Calculated properties

When o-silicon diphosphide (Pnma, no. 62) is calculated with r2SCAN+rVV10, the density is 2.42 g/cm³, the energy above competing phases is 18 meV/atom and the cohesive energy is 4.12 eV/atom.